When the reaction Ta(CH3O)5(g) + SiH3N(CH3)2(g) → Ta(N(CH3)2)(CH3O)4(g) + SiH3OCH3(g) (ligand exchange) is calculated with collision-limit rate theory on PW6B95-D3(BJ)//ωB97X-D3(BJ) (remark: not checked against measurements; no saddle was found, and the real rate may be far lower), the log10 of an upper bound on the rate constant in cm³ molecule⁻¹ s⁻¹ (100 °C, high-pressure limit) is -11.0, the log10 of an upper bound on the rate constant in cm³ molecule⁻¹ s⁻¹ (200 °C, high-pressure limit) is -10.8, the log10 of an upper bound on the rate constant in cm³ molecule⁻¹ s⁻¹ (300 °C, high-pressure limit) is -10.7 and the log10 of an upper bound on the rate constant in cm³ molecule⁻¹ s⁻¹ (400 °C, high-pressure limit) is -10.6.
When the gas-phase formation of Y(OOH)Cl2 and HCl from YCl3 and H2O2 by protonolysis is calculated with collision-limit rate theory on PW6B95-D3(BJ)//ωB97X-D3(BJ) (remark: the same calculation in ωB97M-V missed its lab check on rates; no saddle was found, and the real rate may be far lower), the log10 of an upper bound on the rate constant in cm³ molecule⁻¹ s⁻¹ (100 °C, high-pressure limit) is -10.4, the log10 of an upper bound on the rate constant in cm³ molecule⁻¹ s⁻¹ (200 °C, high-pressure limit) is -10.2, the log10 of an upper bound on the rate constant in cm³ molecule⁻¹ s⁻¹ (300 °C, high-pressure limit) is -10.1 and the log10 of an upper bound on the rate constant in cm³ molecule⁻¹ s⁻¹ (400 °C, high-pressure limit) is -10.0.
When the metathesis reaction WH3Cl2 + BH3 → WH4Cl + BH2Cl in the gas phase is calculated with collision-limit rate theory on r2SCAN-D4//ωB97X-D3(BJ) (remark: not checked against measurements; no saddle was found, and the real rate may be far lower; the pair may be trapped as a complex; strong spin-orbit coupling is left out), the log10 of an upper bound on the rate constant in cm³ molecule⁻¹ s⁻¹ (100 °C, high-pressure limit) is -15.9, the log10 of an upper bound on the rate constant in cm³ molecule⁻¹ s⁻¹ (200 °C, high-pressure limit) is -14.3, the log10 of an upper bound on the rate constant in cm³ molecule⁻¹ s⁻¹ (300 °C, high-pressure limit) is -13.2 and the log10 of an upper bound on the rate constant in cm³ molecule⁻¹ s⁻¹ (400 °C, high-pressure limit) is -12.4.
We ran collision-limit rate theory on PW6B95-D3(BJ)//ωB97X-D3(BJ) on the metathesis reaction HfF4 + Ga(CH3)3 → Hf(CH3)F3 + Ga(CH3)2F in the gas phase (remark: not checked against measurements; no saddle was found, and the real rate may be far lower) and found that its log10 of an upper bound on the rate constant in cm³ molecule⁻¹ s⁻¹ (100 °C, high-pressure limit) is -19.4, its log10 of an upper bound on the rate constant in cm³ molecule⁻¹ s⁻¹ (200 °C, high-pressure limit) is -17.0, its log10 of an upper bound on the rate constant in cm³ molecule⁻¹ s⁻¹ (300 °C, high-pressure limit) is -15.4 and its log10 of an upper bound on the rate constant in cm³ molecule⁻¹ s⁻¹ (400 °C, high-pressure limit) is -14.3.